Task: estimate the PBEsol result for PbMgSe2 (Pmc21).
Answer: electron band mass 0.50 mₑ

Q: What does LMBJ give for orthorhombic C1 O1 (No. 62)?
A: The electron band mass is 2.20 mₑ.